Computed values

formula  space group  method  remark  magnetic moment [μB/atom]
YSr2S3  P63/mmc  r2SCAN+rVV10  -  0.00
GaZn3Ni5As  P4mm  r2SCAN+rVV10  the magnetic order is undecided  0.03
SnMgCaSiP4  Pc  r2SCAN  -  0.00
Fe14Ca4O25  C2  r2SCAN+U  -  0.47